Computed values

Formula & System & Method & Remark & Result \\
\hline
clean Ir(100) surface after uptake of 0.9 H atoms/nm² & 1.18 nm² cell & r2SCAN+rVV10 & - & mean Bader charge (added H bonded to 2 Ir) -0.15 e; mean H-Ir bond length (added H bonded to 2 Ir) 1.792 Å \\
initially bare monoclinic HfO2(-111), after adsorbing 6.9 HBr per nm² & 1.31 nm² cell & r2SCAN+rVV10 & a rebuilt layer, which a real surface needn't reach & mean Bader charge (added Br bonded to 2 Hf) -0.62 e; mean Br-Hf bond length (added Br bonded to 2 Hf) 2.743 Å \\
initially bare monoclinic ZrO2(-111), after adsorbing 0.8 HBr per nm² & 1.33 nm² cell & r2SCAN+rVV10 & - & mean Bader charge (added H bonded to 1 O) 0.60 e; mean H-O bond length (added H bonded to 1 O) 0.966 Å \\
clean Pt(111) surface after uptake of 5.0 H atoms/nm² & 0.80 nm² cell & r2SCAN+rVV10 & r2SCAN+rVV10's magnetism here may be an artefact & mean Bader charge (added H bonded to 3 Pt, in an fcc hollow) -0.06 e; mean H-Pt bond length (added H bonded to 3 Pt, in an fcc hollow) 1.850 Å \\
initially bare rutile TiO2(110), after replacing 2.6 O per nm² by 2 Br each & 1.15 nm² cell & r2SCAN+rVV10 & a rebuilt layer, which a real surface needn't reach; sensitive to the slab's thickness & mean Bader charge (added Br bonded to 2 Ti) -0.53 e; mean Br-Ti bond length (added Br bonded to 2 Ti) 2.585 Å \\
AlN(10-10), with one NH2 on each top Al and one H on each top N, after adsorbing 6.5 HCl per nm² & 0.93 nm² cell & r2SCAN+rVV10 & - & mean Bader charge (added H bonded to 1 N) 0.45 e; mean H-N bond length (added H bonded to 1 N) 1.032 Å \\
HF-adsorbed hydroxylated hexagonal La$_2$O$_3$(0001) (6.7 HF nm⁻², rearranged OH termination) & 1.20 nm² cell & r2SCAN+rVV10 & a rebuilt layer, which a real surface needn't reach & mean Bader charge (added H bonded to 1 O) 0.59 e; mean H-O bond length (added H bonded to 1 O) 0.985 Å \\
TiN(111), with a full layer of O in the places of the next N, after adsorbing 19.4 Cl per nm² & 0.93 nm² cell & r2SCAN+rVV10 & a rebuilt layer, which a real surface needn't reach & mean Bader charge (added Cl bonded to 1 Ti) -0.50 e; mean Cl-Ti bond length (added Cl bonded to 1 Ti) 2.171 Å \\
F/O/Mo(110) (3.6 F nm⁻² adsorbed after ½ ML O in threefold hollows with 2×1 order) & 1.12 nm² cell & r2SCAN+rVV10 & - & mean Bader charge (added F bonded to 3 Mo) -0.71 e; mean F-Mo bond length (added F bonded to 3 Mo) 2.230 Å \\
otherwise clean (10$\bar{1}$0) surface of β-Si$_3$N$_4$ at an adsorbed HCl coverage of 0.8 nm⁻² & 1.32 nm² cell & r2SCAN+rVV10 & a rebuilt layer, which a real surface needn't reach & mean Bader charge (added Cl bonded to 1 Si) -0.79 e; mean Cl-Si bond length (added Cl bonded to 1 Si) 2.038 Å \\
initially bare Ru(10-10), after adsorbing 13.1 O per nm² & 0.92 nm² cell & r2SCAN+rVV10 & r2SCAN+rVV10's magnetism here may be an artefact & mean Bader charge (added O bonded to 3 Ru) -0.82 e; mean O-Ru bond length (added O bonded to 3 Ru) 2.004 Å \\
(111)-oriented bixbyite In$_2$O$_3$ hydroxylated to 3.4 bridging OH per nm² and then covered with 3.4 adsorbed HF per nm² & 1.78 nm² cell & r2SCAN+rVV10 & a rebuilt layer, which a real surface needn't reach & mean Bader charge (added F bonded to 1 In) -0.77 e; mean F-In bond length (added F bonded to 1 In) 2.042 Å \\
OH-terminated β-Ga$_2$O$_3$(010) (5.8 terminal and 5.8 bridging groups per nm²) with 4.4 HF adsorbed per nm² & 1.37 nm² cell & r2SCAN+rVV10 & - & mean Bader charge (added H bonded to 1 O) 0.62 e; mean H-O bond length (added H bonded to 1 O) 1.003 Å \\
initially bare Cu(110), after adsorbing 22.3 O per nm² & 0.72 nm² cell & r2SCAN+rVV10 & a rebuilt layer, which a real surface needn't reach; r2SCAN+rVV10's magnetism here may be an artefact & mean Bader charge (added O bonded to 4 Cu, with at least one of those over 0.6 Å above it) -1.10 e; mean O-Cu bond length (added O bonded to 4 Cu, with at least one of those over 0.6 Å above it) 1.944 Å \\
hydroxylated (0001) surface of α-quartz SiO$_2$, initially with 9.7 geminal silanol groups nm⁻², after adsorbing 4.2 HF nm⁻² & 1.44 nm² cell & r2SCAN+rVV10 & a rebuilt layer, which a real surface needn't reach & mean Bader charge (added F bonded to 1 Si) -0.87 e; mean F-Si bond length (added F bonded to 1 Si) 1.586 Å \\
clean Al(111) surface after uptake of 1.2 Cl atoms/nm² & 0.83 nm² cell & r2SCAN+rVV10 & - & mean Bader charge (added Cl bonded to 1 Al) -0.84 e; mean Cl-Al bond length (added Cl bonded to 1 Al) 2.183 Å \\
initially bare Ge(100), with buckled dimers (p(2×2)), after adsorbing 3.1 Cl per nm² & 1.28 nm² cell & r2SCAN+rVV10 & - & mean Bader charge (added Cl bonded to 1 Ge) -0.54 e; mean Cl-Ge bond length (added Cl bonded to 1 Ge) 2.168 Å \\
H-passivated Si(110) slab, one H per top Si atom, with 0.8 HCl per square nanometre adsorbed on it & 1.25 nm² cell & r2SCAN+rVV10 & a rebuilt layer, which a real surface needn't reach & mean Bader charge (added Cl bonded to 1 Si) -0.78 e; mean Cl-Si bond length (added Cl bonded to 1 Si) 2.094 Å \\
surface formed by adsorbing HCl on bare MgO(100) at an areal density of 11.4 nm⁻² & 1.41 nm² cell & r2SCAN+rVV10 & a rebuilt layer, which a real surface needn't reach & mean Bader charge (added Cl bonded to 2 Mg, with at least one of those over 0.6 Å above it) -0.85 e; mean Cl-Mg bond length (added Cl bonded to 2 Mg, with at least one of those over 0.6 Å above it) 2.455 Å \\
hydroxylated wurtzite ZnO(0001), with 5.6 bridging OH per nm², after replacing 5.5 OH per nm² by Br & 1.08 nm² cell & r2SCAN+rVV10 & the polar slab has an unscreened field & mean Bader charge (added Br bonded to 2 Zn) -0.55 e; mean Br-Zn bond length (added Br bonded to 2 Zn) 2.518 Å \\
alpha-Al$_2$O$_3$ (0001) bearing 15.3 bridging OH per nm², with 5.1 OH per nm² replaced by F & 1.37 nm² cell & r2SCAN+rVV10 & - & mean Bader charge (added F bonded to 2 Al) -0.91 e; mean F-Al bond length (added F bonded to 2 Al) 1.843 Å \\
rearranged configuration of the OH-covered amorphous InGaZnO$_4$ surface after exchange of 6.9 OH groups per nm² for Br & 1.16 nm² cell & r2SCAN+rVV10 & a rebuilt layer, which a real surface needn't reach; one patch of a glass that a learned potential made & mean Bader charge (added Br bonded to 1 Ga and 1 Zn) -0.51 e; mean Br-Zn bond length (added Br bonded to 1 Ga and 1 Zn) 2.473 Å; mean Br-Ga bond length (added Br bonded to 1 Ga and 1 Zn) 2.474 Å \\
Cl-covered RuAl(110) at a coverage of 4.0 Cl atoms/nm², starting from the clean surface & 1.00 nm² cell & r2SCAN+rVV10 & r2SCAN+rVV10's magnetism here may be an artefact & mean Bader charge (added Cl bonded to 1 Al and 2 Ru) -0.67 e; mean Cl-Ru bond length (added Cl bonded to 1 Al and 2 Ru) 2.509 Å; mean Cl-Al bond length (added Cl bonded to 1 Al and 2 Ru) 2.365 Å \\